{"compound": "Hg4SiGe3", "space_group": "No. 160", "method": "PET-OMat-S (machine-learned potential)", "formation energy per atom [eV/atom]": 0.27}
{"compound": "Hg2AgBSe4", "space_group": "No. 31", "method": "HSE", "formation energy per atom [eV/atom]": -0.24}
{"compound": "ZnNi2Y", "space_group": "No. 166", "method": "GGA-PBEsol", "remark": "without LO-TO splitting", "highest phonon wavenumber at q = 0 (without LO–TO splitting) [cm^-1]": 272}
{"compound": "K3RbMg4Bi4", "space_group": "I4mm", "method": "PBEsol0", "calculated band-gap energy [eV]": 1.54}
{"compound": "Na2YAuI5Br", "space_group": "P1", "method": "GGA-PBEsol", "static dielectric constant κ": 8.0}
{"compound": "In4BSb5", "space_group": "No. 44", "method": "GGA-PBEsol", "lowest zone-center optical phonon frequency (negative if imaginary) [cm^-1]": 32.16}
{"compound": "Au2RhBa", "space_group": "No. 166", "method": "r²SCAN", "formation energy per atom [eV/atom]": -0.40}
{"compound": "ZnLa3N3", "space_group": "No. 123", "method": "PET-OMat-S (machine-learned potential)", "lowest zone-center optical phonon frequency (negative if imaginary) [cm^-1]": 83.28}